Task: estimate the transition-state theory on optB88-vdW//r2SCAN+rVV10 result for the reaction O-H* + HfCp(OMe)3 → O-Hf(C5H5)(OMe)2* + MeOH (HfCp(OMe)3 = (cyclopentadienyl)trimethoxohafnium) at a full inhibitor layer of butanethiol (bound by BuSH + OH* → C4H9S* + H2O; 3.3 per nm²) on a-HfO₂ with an OH site density of 6.7 sites/nm² (supercell area 1.19 nm², p_gas = 10 Pa) (remark: not checked against measurements; a surface atom is drawn up, over an unknown barrier; an unconfirmed saddle; one patch of a glass that a learned potential made; with estimated vibrations).
Answer: lg(r_net / s⁻¹) per site, competing pathways excluded, T = 150 °C -8.8, lg(r_net / s⁻¹) per site, competing pathways excluded, T = 250 °C -8.0 and lg(r_net / s⁻¹) per site, competing pathways excluded, T = 350 °C -7.7

Task: estimate the transition-state theory on ωB97M-V//r2SCAN+rVV10 result for the reaction N-H* + Mn(iPr-amd)2 → N-Mn(iPr-amd)* + HiPr-amd (Mn(iPr-amd)2 = bis(N,N'-diisopropylacetamidinato)manganese) on amorphous Si₃N₄ film surface with NH₂ and NH site densities of 4.3 and 4.3 nm⁻², respectively (supercell area 2.33 nm², p_gas = 10 Pa) (remark: r2SCAN+rVV10 missed its lab check on sticking probabilities; a higher saddle may lie on the way; its edge-sharing tetrahedra may be unusually reactive; one patch of a glass that a learned potential made; the adsorbed molecule has a nearly broken bond; the slab has a lower form).
Answer: Arrhenius activation energy referenced to the adsorbed state at 250 °C 0.26 eV and log10 of the rate constant from the adsorbed state in s⁻¹ at 250 °C 10.4

Q: What does optB88-vdW//r2SCAN+rVV10 give for the reaction Ru(EtCp)2 → C14H17Ru* + H* (by C-H scission, on the surface's metal atoms; Ru(EtCp)2 = bis(ethylcyclopentadienyl)ruthenium) at a full inhibitor layer of aniline (bound by aniline → C6H6N* + ½ H2; 4.0 per nm²), less one molecule per cell, on Ru(0001) with a (2×2) overlayer of 0.25 ML O in hcp hollow sites (A = 1.76 nm² per cell) (remark: not checked against measurements)?
A: The apparent barrier (transition state vs. separated reactants) is 0.19 eV, the activation energy from the adsorbed state is 1.26 eV, the change in transition-state energy on inhibition, inhibited minus uninhibited, most favourable site on each surface is 1.13 eV and the adsorbed-product state energy with respect to the isolated reactants is 0.03 eV.

Task: estimate the rev-vdW-DF2//r2SCAN+rVV10 result for the reaction O-H* + Ru(EtCp)2 → O-Ru(EtCp)* + EtCpH (Ru(EtCp)2 = bis(ethylcyclopentadienyl)ruthenium) at a full inhibitor layer of pyridine (bound by pyridine → C5H4N* + H*; 2.0 per nm²), less one molecule per cell, on amorphous MoO₃ with 4.1 × 10¹⁴ OH/cm² (model of Mo native oxide) (A = 1.46 nm² per cell) (remark: not checked against measurements; one patch of a glass that a learned potential made).
Answer: ΔEr for non-interacting reactants going to non-interacting products 1.15 eV

Q: What does r2SCAN+rVV10 give for the reaction [C6H6N]* + AlHMe2 → Me* + [C6H6N]AlHMe* (AlHMe2 = hydridodimethylaluminium) at a full inhibitor layer of aniline (bound by aniline → C6H6N* + ½ H2; 4.5 per nm²), less one molecule per cell, on bare TiN(100) slab (A = 1.78 nm² per cell) (remark: not checked against measurements)?
A: The ΔEr for non-interacting reactants going to non-interacting products is 1.38 eV.

Q: What does r2SCAN+rVV10 give for bis(acetylacetonato)dioxomolybdenum adsorbed on a full inhibitor layer of butanethiol (bound by BuSH → C4H9S* + ½ H2; 6.1 per nm²), less one molecule per cell, on bare W(110) surface (A = 1.48 nm² per cell) (remark: the reference layer relaxed to a lower form)?
A: The d(O_mol···H_inh), shortest is 2.40 Å, the z(Mo, precursor) − z(top heavy atom, undisturbed layer) is 1.4 Å and the q_Bader of the adsorbed molecule is -0.33 e.

Q: What does transition-state theory on ωB97M-V//r2SCAN+rVV10 give for the reaction Ru(EtCp)* + H2 → RuH(EtCp)* + H* (with that H on an atom that held the fragment) on amorphous Al₂O₃ with 7.2 OH per nm² after the reaction O-H* + Ru(EtCp)(dmpd) → O-Ru(EtCp)* + Hdmpd (supercell area 1.11 nm², p_gas = 10 Pa) (remark: not checked against measurements; a bond of the adsorbed molecule is much longer than in the gas; one patch of a glass that a learned potential made; the slab has a lower form)?
A: The Arrhenius activation energy referenced to the adsorbed state at 250 °C is 0.99 eV, the log10 of the rate constant from the adsorbed state in s⁻¹ at 250 °C is 3.5 and the log10 of the forward rate per site in s⁻¹ at 250 °C, ignoring the reverse reaction is -5.9.

Q: What does transition-state theory on optB88-vdW//r2SCAN+rVV10 give for bis(ethylcyclopentadienyl)ruthenium adsorbed on a full inhibitor layer of (dimethylamino)trimethylsilane (bound by SiMe3(NMe2) → SiC5H14N* + ½ H2; 2.0 per nm²), less one molecule per cell, on bare Cu(100) surface (supercell area 1.01 nm², p_gas = 10 Pa) (remark: not checked against measurements; crowded by its periodic images; with estimated vibrations)?
A: The log10 θeq of the intact molecule at 250 °C, neglecting reactions is -3.7.

Q: What does optB88-vdW//r2SCAN+rVV10 give for dicarbonyl(cyclopentadienyl)(ethyl)ruthenium adsorbed on a full inhibitor layer of bis(dimethylamino)dimethylsilane (bound by SiMe2(NMe2)2 + H* → SiC4H12N* + C2H7N; 2.1 per nm²) on a-SiO₂ with an OH site density of 4.1 sites/nm² (A = 1.45 nm² per cell) (remark: not checked against measurements; one patch of a glass that a learned potential made; the slab has a lower form)?
A: The E_ads of the molecule (negative = bound) is -1.02 eV.

Task: estimate the transition-state theory on optB88-vdW//r2SCAN+rVV10 result for the reaction Si-H* + Mo(NtBu)2(NMe2)2 → Si-(Mo(NtBu)2(NMe2)2·H)* (Mo(NtBu)2(NMe2)2 = bis(tert-butylimido)bis(dimethylamido)molybdenum) on Si(100)-(2×1), with one H on each dimer atom (2.36 nm² cell, gas at 10 Pa) (remark: r2SCAN+rVV10 missed its lab check on sticking probabilities; with estimated vibrations).
Answer: log10 of the rate constant from the adsorbed state in s⁻¹ at 250 °C 2.1

Task: estimate the transition-state theory on r2SCAN+rVV10 result for the reaction [C6H13S]* + MoO2Cl2 → Cl* + [C6H13S]MoO2Cl* at a full inhibitor layer of hexanethiol (bound by HexSH → C6H13S* + ½ H2; 5.9 per nm²), less one molecule per cell, on bare Mo(110) surface (supercell area 1.54 nm², p_gas = 10 Pa) (remark: not checked against measurements; from a constrained structure, not a true saddle; the adsorbed precursor is ionized, so this holds only at about one per cell; the reference layer relaxed to a lower form; the top may be a constrained point on the way into the layer; with estimated vibrations).
Answer: log10(A / s⁻¹) for the reaction from the adsorbed state at 400 °C 12.2 and log10 of the rate constant from the adsorbed state in s⁻¹ at 400 °C 4.0

Task: estimate the transition-state theory on optB88-vdW//r2SCAN+rVV10 result for the reaction Ru(dmpd)2 → C14H21Ru* + H* (by C-H scission; Ru(dmpd)2 = bis(2,4-dimethylpentadienyl)ruthenium) on bare Pt(111) (1.07 nm² cell, gas at 10 Pa) (remark: r2SCAN+rVV10 missed its lab check on sticking probabilities; a higher saddle may lie on the way; assumes that the H is carried off; its electronic state is in doubt; the adsorbed molecule has a nearly broken bond).
Answer: lg(r_net / s⁻¹) per site, competing pathways excluded, T = 150 °C 0.5, lg(r_net / s⁻¹) per site, competing pathways excluded, T = 250 °C 3.0, lg(r_net / s⁻¹) per site, competing pathways excluded, T = 350 °C 4.0 and lg(r_net / s⁻¹) per site, competing pathways excluded, T = 450 °C 4.1